Computed values

[r²SCAN+rVV10] Fm-3m Co2FeAl(110) on Pnma Bi2S3(100) (remark: this method failed a lab check: work of separation): work of separation = 1.64 J m⁻²
[r²SCAN+rVV10] orthorhombic Pd₂B(010) deposited on orthorhombic yttrium fluoride (111) (remark: this method failed a lab check: work of separation): work of separation = 0.67 J m⁻²